Simulation summary

With r²SCAN, we obtain for rocksalt niobium carbide (space group Fm-3m) (remark: not checked against measurements) a share of the projected density of states at the Fermi level (Nb s orbitals) of 1 %, a share of the projected density of states at the Fermi level (Nb d orbitals) of 75 %, a share of the projected density of states at the Fermi level (C s orbitals) of 2 % and a share of the projected density of states at the Fermi level (C p orbitals) of 23 %.
With r²SCAN, we obtain for Al3Ni (space group Pnma) (remark: not checked against measurements) a share of the projected density of states at the Fermi level (Al s orbitals) of 15 %, a share of the projected density of states at the Fermi level (Al p orbitals) of 56 %, a share of the projected density of states at the Fermi level (Al d orbitals) of 2 %, a share of the projected density of states at the Fermi level (Ni s orbitals) of 2 %, a share of the projected density of states at the Fermi level (Ni p orbitals) of 3 % and a share of the projected density of states at the Fermi level (Ni d orbitals) of 22 %.
Calculations on Heusler Cu2TiAl with r²SCAN (remark: not checked against measurements) yield a share of the projected density of states at the Fermi level (Cu d orbitals) of 13 %.
Calculations on tetragonal HfCo2Si2 (space group I4/mmm) with r²SCAN (remark: not checked against measurements) yield a share of the projected density of states at the Fermi level (Hf s orbitals) of 1 %, a share of the projected density of states at the Fermi level (Hf d orbitals) of 30 %, a share of the projected density of states at the Fermi level (Co s orbitals) of 1 %, a share of the projected density of states at the Fermi level (Co p orbitals) of 2 %, a share of the projected density of states at the Fermi level (Co d orbitals) of 51 % and a share of the projected density of states at the Fermi level (Si s orbitals) of 1 %.
With r²SCAN, we obtain for tetragonal molybdenum disilicide (remark: not checked against measurements) a share of the projected density of states at the Fermi level (Mo p orbitals) of 1 %, a share of the projected density of states at the Fermi level (Mo d orbitals) of 67 %, a share of the projected density of states at the Fermi level (Si s orbitals) of 1 %, a share of the projected density of states at the Fermi level (Si p orbitals) of 30 % and a share of the projected density of states at the Fermi level (Si d orbitals) of 2 %.
Calculations on Mg2Cu3Si (space group P63/mmc) with r²SCAN (remark: not checked against measurements) yield a share of the projected density of states at the Fermi level (Mg s orbitals) of 8 %, a share of the projected density of states at the Fermi level (Mg p orbitals) of 12 %, a share of the projected density of states at the Fermi level (Cu s orbitals) of 8 %, a share of the projected density of states at the Fermi level (Cu p orbitals) of 19 %, a share of the projected density of states at the Fermi level (Cu d orbitals) of 19 % and a share of the projected density of states at the Fermi level (Si s orbitals) of 2 %.
With r²SCAN, we obtain for tetragonal LaPd2Si2 (space group I4/mmm) (remark: not checked against measurements) a share of the projected density of states at the Fermi level (La s orbitals) of 1 %, a share of the projected density of states at the Fermi level (La p orbitals) of 1 %, a share of the projected density of states at the Fermi level (La d orbitals) of 26 %, a share of the projected density of states at the Fermi level (La f orbitals) of 3 %, a share of the projected density of states at the Fermi level (Pd s orbitals) of 2 % and a share of the projected density of states at the Fermi level (Pd p orbitals) of 3 %.
With r²SCAN, we obtain for cubic ScRu3C (space group Pm-3m) (remark: not checked against measurements) a share of the projected density of states at the Fermi level (Sc s orbitals) of 6 %, a share of the projected density of states at the Fermi level (Sc p orbitals) of 1 %, a share of the projected density of states at the Fermi level (Sc d orbitals) of 12 %, a share of the projected density of states at the Fermi level (Ru s orbitals) of 3 %, a share of the projected density of states at the Fermi level (Ru p orbitals) of 4 % and a share of the projected density of states at the Fermi level (Ru d orbitals) of 73 %.
With r²SCAN, we obtain for half-Heusler MgNiBi (remark: not checked against measurements) a share of the projected density of states at the Fermi level (Bi p orbitals) of 41 %.
With r²SCAN, we obtain for Heusler MgNi2In (remark: not checked against measurements) a share of the projected density of states at the Fermi level (In p orbitals) of 21 %.
Calculations on Hf2Pd2In (space group P4/mbm) with r²SCAN (remark: not checked against measurements; the lattice has imaginary phonons at 295 K in one or more functionals) yield a share of the projected density of states at the Fermi level (In s orbitals) of 1 % and a share of the projected density of states at the Fermi level (In p orbitals) of 11 %.
Calculations on Pd2Be (space group I4/mmm) with r²SCAN (remark: not checked against measurements) yield a share of the projected density of states at the Fermi level (Pd s orbitals) of 19 %, a share of the projected density of states at the Fermi level (Pd p orbitals) of 5 %, a share of the projected density of states at the Fermi level (Pd d orbitals) of 62 %, a share of the projected density of states at the Fermi level (Be s orbitals) of 8 % and a share of the projected density of states at the Fermi level (Be p orbitals) of 5 %.
Calculations on breithauptite (nickel antimonide) with r²SCAN (remark: not checked against measurements) yield a share of the projected density of states at the Fermi level (Ni s orbitals) of 2 %, a share of the projected density of states at the Fermi level (Ni p orbitals) of 3 %, a share of the projected density of states at the Fermi level (Ni d orbitals) of 49 %, a share of the projected density of states at the Fermi level (Sb s orbitals) of 8 % and a share of the projected density of states at the Fermi level (Sb p orbitals) of 37 %.
With r²SCAN, we obtain for hexagonal LaRh3Si2 (space group P6/mmm) (remark: not checked against measurements; the lattice has imaginary phonons at 295 K in one or more functionals) a share of the projected density of states at the Fermi level (La s orbitals) of 1 %, a share of the projected density of states at the Fermi level (La p orbitals) of 1 %, a share of the projected density of states at the Fermi level (La d orbitals) of 15 %, a share of the projected density of states at the Fermi level (La f orbitals) of 3 %, a share of the projected density of states at the Fermi level (Rh s orbitals) of 3 % and a share of the projected density of states at the Fermi level (Rh p orbitals) of 5 %.
With r²SCAN, we obtain for YAu2 (space group I4/mmm) (remark: not checked against measurements) a share of the projected density of states at the Fermi level (Y s orbitals) of 9 %, a share of the projected density of states at the Fermi level (Y p orbitals) of 4 %, a share of the projected density of states at the Fermi level (Y d orbitals) of 51 %, a share of the projected density of states at the Fermi level (Au s orbitals) of 8 %, a share of the projected density of states at the Fermi level (Au p orbitals) of 21 % and a share of the projected density of states at the Fermi level (Au d orbitals) of 7 %.
Calculations on monoclinic NbRh (space group P2/m) with r²SCAN (remark: not checked against measurements; the lattice has imaginary phonons at 295 K in one or more functionals) yield a share of the projected density of states at the Fermi level (Nb s orbitals) of 4 %, a share of the projected density of states at the Fermi level (Nb p orbitals) of 2 %, a share of the projected density of states at the Fermi level (Nb d orbitals) of 62 %, a share of the projected density of states at the Fermi level (Rh s orbitals) of 2 %, a share of the projected density of states at the Fermi level (Rh p orbitals) of 3 % and a share of the projected density of states at the Fermi level (Rh d orbitals) of 27 %.